DFT results

ZrSnS4 [P2/m, #10] / PET-OMat-S (machine-learned potential) (remark: doubtful: it includes the strain energy of another functional's geometry) / formation energy: -0.89 eV/atom
Ag2Nb4O11 [R3c, #161] / r²SCAN+rVV10 (remark: doubtful: it includes the strain energy of another functional's geometry) / formation energy: -2.35 eV/atom
ordered GaSe0.5S0.5 [R3m, #160] / PBE+D3(BJ) / formation energy: -0.64 eV/atom
AlInPSb [Cm, #8] / PBE+D3(BJ) (remark: doubtful: it includes the strain energy of another functional's geometry) / formation energy: -0.17 eV/atom
BiSbTe3 [Cm, #8] / PBE+D3(BJ) / formation energy: -0.18 eV/atom
ordered Hf0.75Zr0.25Se2 [P2/m, #10], two-dimensional (2D) nanosheet, 1L / rev-vdW-DF2 / formation energy: -1.31 eV/atom
InAl2AsSb2 [Cm, #8] / PET-OMat-S+D3(BJ) (machine-learned potential) / formation energy: -0.12 eV/atom
Sn2ZrTiO6 [P4mm, #99] / DFT (PBE) / formation energy: -2.38 eV/atom
rock-salt MgSe [Fm-3m] / r2SCAN meta-GGA / formation energy: -1.46 eV/atom; vs measured: formation enthalpy -272 kJ/mol (NaCl type (B1), 298 K)
Hf2ZrTiO8 [C222, #21] / DFT (PBEsol) / formation energy: -3.48 eV/atom
In2CS [R3m, #160] / DFT (PBE) / formation energy: 0.24 eV/atom
Hf3P2SeS2 [Amm2, #38] / PET-OMat-S (machine-learned potential) / formation energy: -1.05 eV/atom